Simulation summary

At the rVV10 level, Sn substituting for S in 2H-TaS2 in P63/mmc (6.25% Sn) (remark: doubtful: the average over energy may be far from the value at the Fermi level itself, and can even change the other way) shows a near-Fermi-level density of states (DOS, window half-width ≈ 0.4 eV) of 0.571 states/eV per atom.